| compound | case | functional | remark | result |
|---|---|---|---|---|
| amorphous InGaZnO4 | Zn atom (bonded to 4 O; to 5 O without the defect; 2.59 Å from the defect) at an O vacancy holding one H (charge +1; as H on metal; the missing O was bonded to 1 In and 3 Zn; nearest metals Zn at 1.8 Å, Zn at 2.0 Å, In at 2.2 Å, Zn at 2.6 Å and Ga at 3.3 Å) | DFT-r2SCAN | such values missed their lab check; a learned potential made the glass; the sign means little, as η is near 1 | ⁶⁷Zn quadrupole coupling constant (C_Q) -23.5 MHz; quadrupolar asymmetry 0.95 |
| alpha-cristobalite SiO₂ (101) surface, single silanol coverage 4.9 /nm² | reaction Zn-O-H* + HfCl4 → Zn-O-HfCl3* + HCl (next cycle's ligand exchange; following O-H* + ZnMe2 → O-ZnMe* + CH4 and then O-ZnMe* + H2O → O-Zn(OH)* + CH4; the grafted Zn is bonded to one O and one OH of the surface), 1.63 nm² slab cell | r²SCAN+rVV10 | this method missed its lab check on barriers | activation energy from the adsorbed state 1.34 eV; apparent barrier referenced to separated reactants -0.63 eV; energy barrier of the reverse surface reaction, from adsorbed products 0.05 eV; overall kinetic barrier for reaction and desorption (largest cumulative climb between any state and a later one) 1.63 eV |